Computed values

| formula | space group | case | theory | force from third-order IFCs as % of that from second-order IFCs at classical thermal displacements | four-phonon percentage of the total scattering rate of heat-carrying phonons | percentage contribution of tunneling to thermal conductivity |
|---|---|---|---|---|---|---|
| tetragonal MgInGaSe4 (magnesium indium gallium selenide) | I-4 | at a temperature of 600 K | r2SCAN+rVV10 | 27 | 16 | 4 |
| layered Li2MnO3 | - | at a temperature of 300 K | r2SCAN+U | 15 | 13 | 6 |
| trigonal Ge1 O6 Sr1 Te1 | P312 | at a temperature of 600 K | r2SCAN meta-GGA | 18 | 9 | 7 |
| tetragonal Cu6TaVS8 (copper tantalum vanadium sulfide) | P-4m2 | at a temperature of 300 K | r2SCAN meta-GGA | 19 | 12 | 2 |